Relaxed structures from a DFT study of these cases:
- interstitial N in NiAl (Pm-3m)
- off-center N on Ni's site in NiAl (Pm-3m)
- N at a vacancy of Ni near Ni on Al's site in NiAl (Pm-3m)

They can include metastable forms and reference structures, such as a clean host or a free molecule. Learned potentials proposed many of the starting structures, and made any amorphous part.

A periodic cell (Al107NNi108), relaxed in r2SCAN:
216
Lattice="8.5921 8.5921 8.5921 -8.5921 8.5921 -8.5921 -8.5921 -8.5921 8.5921" pbc="T T T"
Al -7.16 7.178 -7.16
Ni -5.808 11.365 -5.808
Ni -8.601 8.543 -5.72
Ni -5.72 8.543 -5.72
Al -10.034 4.286 -4.286
Al -4.286 4.286 -4.286
Al -10.023 7.144 -4.297
Al -7.16 7.138 -4.299
Al -4.297 7.144 -4.297
Al -7.16 9.964 -4.297
Al -4.32 10.018 -4.32
Ni -11.466 5.715 -2.854
Ni -8.597 5.716 -2.857
Ni -5.723 5.716 -2.857
Ni -2.854 5.715 -2.854
Ni -8.597 8.57 -2.863
Ni -5.723 8.57 -2.863
Ni -2.877 8.595 -2.877
Ni -2.886 11.454 -2.886
Ni -2.874 14.307 -2.874
Ni -11.478 2.862 -2.842
Ni -8.597 2.864 -2.85
Ni -5.723 2.864 -2.85
Ni -2.842 2.862 -2.842
Al -12.912 1.425 -1.408
Al -10.036 1.434 -1.42
Al -7.16 1.433 -1.423
Al -4.284 1.434 -1.42
Al -1.408 1.425 -1.408
Al -10.037 4.288 -1.421
Al -7.16 4.292 -1.424
Al -4.283 4.288 -1.421
Al -1.398 4.275 -1.398
Al -7.16 7.15 -1.428
Al -10.027 7.154 -1.431
Al -4.293 7.154 -1.431
Al -1.443 7.177 -1.443
Al -7.16 10.015 -1.437
Al -4.308 10.026 -1.444
Al -1.446 10.034 -1.446
Al -1.442 12.879 -1.442
Al -1.431 15.736 -1.431
Ni -11.474 2.857 0.02
Ni -8.593 2.861 0.008
Ni -5.727 2.861 0.008
Ni -2.846 2.857 0.02
Ni -8.6 5.722 0.003
Ni -5.721 5.722 0.003
Ni -2.853 5.731 -0.004
Ni -0.013 5.794 -0.013
Ni -8.593 8.587 -0.003
Ni -5.727 8.587 -0.003
Ni -2.876 8.604 -0.007
Ni -0.014 8.614 -0.014
Ni -2.878 11.456 -0.005
Ni -0.007 11.453 -0.007
Ni -2.871 14.308 -0.005
Ni -0.001 14.297 -0.001
Ni -0.009 17.135 -0.009
Ni -14.4 2.773 0.08
Ni 0.08 2.773 0.08
Al -12.889 1.372 1.432
Al -10.03 1.423 1.432
Al -7.16 1.425 1.432
Al -4.291 1.423 1.432
Al -1.431 1.372 1.432
N 1.432 2.69 1.432
Al -10.034 4.294 1.432
Al -7.16 4.295 1.432
Al -4.287 4.294 1.432
Al -1.426 4.316 1.432
Al 1.432 4.553 1.432
Al -7.16 7.155 1.432
Al -4.293 7.159 1.432
Al -1.444 7.188 1.432
Al 1.432 7.244 1.432
Al -7.16 10.017 1.432
Al -4.305 10.025 1.432
Al -1.443 10.033 1.432
Al 1.432 10.04 1.432
Al -1.44 12.878 1.432
Al 1.432 12.88 1.432
Al -1.429 15.73 1.432
Ni 0.08 2.773 2.784
Ni -11.474 2.857 2.844
Ni -2.846 2.857 2.844
Ni -8.589 -2.87 2.872
Ni -5.731 -2.87 2.872
Ni -11.455 -0.022 2.869
Ni -8.595 -0.005 2.865
Ni -5.726 -0.005 2.865
Ni -2.865 -0.022 2.869
Ni -8.593 2.861 2.856
Ni -5.727 2.861 2.856
Ni -8.6 5.722 2.861
Ni -5.721 5.722 2.861
Ni -2.853 5.731 2.868
Ni -0.013 5.794 2.877
Ni 2.877 5.794 2.877
Ni -8.593 8.587 2.867
Ni -5.727 8.587 2.867
Ni -2.876 8.604 2.871
Ni -0.014 8.614 2.878
Ni 2.878 8.614 2.878
Ni -2.878 11.456 2.869
Ni -0.007 11.453 2.871
Ni 2.871 11.453 2.871
Ni -2.871 14.308 2.869
Ni -0.001 14.297 2.865
Ni 2.865 14.297 2.865
Al -10.013 -4.304 4.309
Al -7.16 -4.298 4.305
Al -4.307 -4.304 4.309
Al -10.024 -1.439 4.299
Al -7.16 -1.433 4.299
Al -4.297 -1.439 4.299
Al -10.036 1.434 4.284
Al -7.16 1.433 4.287
Al -4.284 1.434 4.284
Al -1.408 1.425 4.272
Al -10.037 4.288 4.285
Al -7.16 4.292 4.288
Al -4.283 4.288 4.285
Al -1.398 4.275 4.262
Al 1.432 4.316 4.29
Al 4.262 4.275 4.262
Al -7.16 7.15 4.293
Al -10.027 7.154 4.295
Al -4.293 7.154 4.295
Al -1.443 7.177 4.307
Al 1.432 7.188 4.308
Al 4.307 7.177 4.307
Al -7.16 10.015 4.301
Al -4.308 10.026 4.308
Al -1.446 10.034 4.31
Al 1.432 10.033 4.307
Al 4.31 10.034 4.31
Al 1.432 12.878 4.304
Ni -8.572 -5.735 5.746
Ni -5.748 -5.735 5.746
Ni -8.596 -2.861 5.739
Ni -5.724 -2.861 5.739
Ni -8.599 0.012 5.717
Ni -5.721 0.012 5.717
Ni -2.851 0.003 5.715
Ni -8.597 2.864 5.714
Ni -5.723 2.864 5.714
Ni -2.842 2.862 5.706
Ni 0.02 2.857 5.71
Ni 2.844 2.857 5.71
Ni -8.597 5.716 5.722
Ni -5.723 5.716 5.722
Ni -2.854 5.715 5.718
Ni -0.004 5.731 5.717
Ni 2.868 5.731 5.717
Ni -8.597 8.57 5.727
Ni -5.723 8.57 5.727
Ni -2.877 8.595 5.741
Ni -0.007 8.604 5.74
Ni 2.871 8.604 5.74
Ni 5.741 8.595 5.741
Al -7.16 -1.404 7.148
Al -4.285 -1.415 7.149
Al -7.16 1.441 7.149
Al -4.282 1.441 7.146
Al -1.42 1.434 7.148
Al -1.421 4.288 7.147
Al 4.285 4.288 7.147
Al -7.16 -4.276 7.166
Al -4.33 -4.317 7.194
Al -7.16 4.285 7.152
Al -4.286 4.286 7.15
Al 1.432 4.294 7.151
Al -7.16 7.138 7.163
Al -4.297 7.144 7.161
Al -1.431 7.154 7.157
Al 1.432 7.159 7.157
Al 4.295 7.154 7.157
Al -7.16 9.964 7.161
Ni -2.875 -2.861 8.588
Ni -5.715 -2.798 8.579
Ni -5.714 0.022 8.578
Ni -2.853 0.012 8.585
Ni -5.721 2.861 8.585
Ni -2.85 2.864 8.587
Ni 0.008 2.861 8.592
Ni 2.856 2.861 8.592
Ni -5.727 5.705 8.591
Ni -2.857 5.716 8.587
Ni 0.003 5.722 8.585
Ni 2.861 5.722 8.585
Ni -5.72 8.543 8.584
Ni -2.863 8.57 8.587
Ni -0.003 8.587 8.591
Ni 2.867 8.587 8.591
Ni 5.727 8.57 8.587
Al -4.302 -4.276 10.024
Al -4.284 -1.404 10.024
Al -1.435 -1.433 10.024
Al -4.285 1.441 10.024
Al -1.423 1.433 10.024
Al -4.288 4.285 10.024
Al -1.424 4.292 10.024
Al 1.432 4.295 10.024
Al 4.288 4.292 10.024
Al -4.299 7.138 10.024
Al -1.428 7.15 10.024
Al 4.293 7.15 10.024
Al 1.432 7.155 10.024
Ni -2.875 -2.861 11.46
Ni -2.853 0.012 11.463
Ni -2.85 2.864 11.461
Ni 0.008 2.861 11.457
Ni 2.856 2.861 11.457
Ni -2.857 5.716 11.461
Al -1.42 1.434 12.9

A periodic cell (Al107NNi108), relaxed in r2SCAN:
216
Lattice="8.5921 8.5921 8.5921 -8.5921 8.5921 -8.5921 -8.5921 -8.5921 8.5921" pbc="T T T"
Al -7.201 7.294 -7.147
Ni -5.792 5.786 -5.746
Al -10.018 4.297 -4.297
Al -7.169 4.299 -4.297
Al -4.319 4.319 -4.306
Al -7.225 7.213 -4.339
Al -4.296 7.163 -4.295
Ni -11.452 2.87 -2.868
Ni -8.593 2.863 -2.859
Ni -5.733 2.872 -2.87
Ni -8.596 5.711 -2.857
Ni -2.87 5.731 -2.869
Ni -5.764 5.76 -2.881
Ni -5.737 8.6 -2.88
Ni -2.86 8.591 -2.859
Ni -2.869 11.45 -2.871
Al -10.026 1.434 -1.434
Al -7.158 1.434 -1.434
Al -10.03 4.292 -1.425
Al -7.158 4.294 -1.427
Al -4.299 4.299 -1.438
Al -7.134 7.132 -1.389
Al -4.303 7.163 -1.437
Al -1.432 7.158 -1.433
Al -4.303 10.026 -1.44
Ni -2.845 0.011 0.015
Ni -2.847 2.847 0.003
Ni -11.463 2.858 0.003
Ni -8.593 2.863 0.005
Ni -5.724 2.865 -0.004
Ni -8.592 5.705 0.021
Ni -5.715 5.716 0.017
Ni -2.872 5.732 -0.009
Ni -5.709 8.595 0.015
Ni -2.87 8.595 -0.003
Ni -2.873 11.455 -0.011
Ni 0.011 14.339 0.015
Al -12.933 1.435 1.416
Al -10.029 1.429 1.429
Al -7.16 1.43 1.429
Al -4.297 1.439 1.413
Al -1.298 1.392 1.445
Ni 1.389 1.389 1.441
Al -10.031 4.288 1.438
Al -7.152 4.287 1.439
Al -4.279 4.28 1.437
Al -1.445 4.309 1.412
Al -7.154 7.155 1.442
Al -4.29 7.157 1.437
Al -1.434 7.162 1.427
Al 1.429 7.155 1.429
Al -4.29 10.03 1.437
Al -1.433 10.025 1.427
Al 1.43 10.025 1.429
Al -1.443 12.879 1.411
Ni -14.212 -0.022 2.85
Ni -2.941 0.002 2.824
Ni -2.806 2.8 2.846
Ni -0.022 2.972 2.85
Ni 0.002 14.243 2.824
Ni -11.457 -2.863 2.867
Ni -8.589 -2.865 2.865
Ni -5.722 -2.861 2.866
Ni -2.821 -2.821 2.86
Ni -11.463 0 2.853
Ni -8.593 -0.001 2.857
Ni -5.717 -0.001 2.854
Ni 2.848 2.848 2.851
Ni -11.467 2.853 2.859
Ni -8.596 2.861 2.863
Ni -5.717 2.855 2.863
Ni -8.591 5.717 2.864
Ni -5.715 5.718 2.868
Ni -2.863 5.727 2.867
Ni 0 5.721 2.853
Ni 2.853 5.717 2.859
Ni -5.719 8.595 2.87
Ni -2.865 8.595 2.865
Ni -0.001 8.591 2.857
Ni 2.861 8.588 2.863
Ni -2.861 11.462 2.866
Ni -0.001 11.467 2.854
Ni 2.855 11.467 2.863
N -0.014 -0.014 4.115
Al 1.347 1.347 4.075
Al -1.378 -1.378 4.244
Al -10.025 -4.293 4.298
Al -7.155 -4.292 4.299
Al -4.282 -4.282 4.295
Al -10.024 -1.428 4.291
Al -7.16 -1.429 4.292
Al -4.295 -1.426 4.295
Al -12.887 1.425 4.294
Al -10.023 1.427 4.293
Al -7.16 1.428 4.292
Al -4.293 1.423 4.295
Al -1.379 1.367 4.253
Al -10.031 4.287 4.292
Al -7.154 4.288 4.292
Al -4.273 4.273 4.286
Al -1.429 4.296 4.297
Al 1.425 4.297 4.294
Al 4.275 4.275 4.288
Al -7.161 7.161 4.291
Al -4.293 7.159 4.298
Al -1.428 7.161 4.291
Al 1.427 7.161 4.293
Al 4.287 7.154 4.292
Al -4.292 10.03 4.299
Al -1.429 10.025 4.292
Al 1.428 10.025 4.292
Al 4.288 10.03 4.292
Ni -8.586 -5.73 5.728
Ni -5.73 -5.73 5.729
Ni -8.594 -2.86 5.722
Ni -5.722 -2.86 5.724
Ni -2.832 -2.832 5.713
Ni -8.589 0 5.731
Ni -5.729 -0.001 5.733
Ni -2.881 -0.004 5.735
Ni -2.832 2.828 5.711
Ni 2.805 2.805 5.678
Ni -8.59 2.864 5.724
Ni -5.72 2.859 5.722
Ni 0.008 2.855 5.712
Ni -8.593 5.718 5.714
Ni -5.718 5.717 5.712
Ni -2.861 5.722 5.724
Ni -0.001 5.732 5.733
Ni 2.858 5.723 5.721
Ni -5.73 8.598 5.728
Ni -2.86 8.591 5.722
Ni 0 8.596 5.731
Ni 2.864 8.594 5.724
Ni 0.006 0.006 6.024
Al 4.278 4.278 7.138
Al -7.154 7.151 7.143
Al -7.162 -7.162 7.208
Al -10.025 -4.299 7.156
Al -7.159 -4.295 7.153
Al -4.296 -4.296 7.158
Al -1.457 -1.457 7.203
Al -7.158 -1.434 7.159
Al -4.3 -1.438 7.167
Al -10.024 1.433 7.157
Al -7.158 1.434 7.158
Al -4.298 1.435 7.165
Al -1.46 1.458 7.203
Al 1.458 1.458 7.197
Al -10.023 4.298 7.154
Al -7.158 4.3 7.154
Al -4.293 4.293 7.154
Al -1.429 4.289 7.155
Al 1.433 4.289 7.152
Al -4.299 7.159 7.156
Al -1.434 7.16 7.159
Al 1.433 7.16 7.157
Al 4.298 7.161 7.154
Al -4.295 10.025 7.153
Al 4.3 10.026 7.154
Ni -8.599 -5.719 8.58
Ni -5.729 -5.729 8.583
Ni -8.588 -2.866 8.585
Ni -5.734 -2.871 8.595
Ni -2.875 -2.875 8.609
Ni -8.592 -0.003 8.586
Ni -5.729 -0.001 8.597
Ni -2.887 0 8.613
Ni 0.002 0.002 8.591
Ni -8.591 2.867 8.58
Ni -5.727 2.868 8.588
Ni -2.876 2.877 8.609
Ni 0.002 2.883 8.608
Ni 2.872 2.872 8.607
Ni -5.745 5.745 8.595
Ni -2.86 5.72 8.583
Ni 0.003 5.722 8.589
Ni 2.862 5.719 8.581
Ni 5.72 5.72 8.572
Ni -5.719 8.585 8.58
Ni -2.866 8.596 8.585
Ni -0.003 8.593 8.586
Ni 2.867 8.594 8.58
Al -7.158 -4.341 10.008
Al -4.304 -4.304 10.027
Al -4.305 -1.439 10.031
Al -1.436 -1.436 10.033
Al -4.305 1.44 10.031
Al -1.437 1.438 10.034
Al 1.437 1.437 10.034
Al -7.153 4.295 10.005
Al -4.312 4.314 10.029
Al -1.435 4.302 10.029
Al 1.438 4.302 10.03
Al 4.306 4.306 10.029
Al -4.283 7.147 10.004
Al 4.287 7.149 10.003
Al -1.43 7.158 10.02
Al 1.433 7.159 10.019
Al 7.169 7.169 10.008
Ni 0.001 0.001 11.433
Ni -2.87 -2.87 11.464
Ni -2.876 0.001 11.456
Ni -2.875 2.877 11.461
Ni 0.003 2.874 11.462
Ni 2.871 2.871 11.464
Al -1.429 -1.429 12.884
Al -1.431 1.431 12.883
Al 1.43 1.43 12.891
Ni -2.876 -2.876 14.306
Ni -2.874 -0.001 14.306
Ni 0.003 0.003 14.336
Ni -2.875 2.874 14.304
Al -1.442 -1.442 15.734
Al -1.441 1.438 15.735
Ni -0.027 -0.027 17.118
